Computed values

Crystal, Space group, Case, Theory, Remark, Result
Ba2NbS4, I4/mmm, -, r2SCAN meta-GGA, -, V/N 26.3 Å³ per atom
Li3LaP2, P-3m1, "gap: G0W0, wavelength: 589, thickness: 500", "r2SCAN with independent particles and G0W0's gap, where absorption reaches 1 per μm", "by direct transitions alone, 0.51 eV above the indirect gap", optical absorption edge taken at α = 1 μm⁻¹ 1.55 eV